Computed values

We ran BLYP on Mn substituting for Ag in AgInSe2 (R-3m) (14.3% Mn) (remark: doubtful: the moment doesn't fit the electron count, so bands are partly filled on this k-mesh) and found that its calculated gap between the highest occupied and lowest unoccupied levels is 0.000 eV.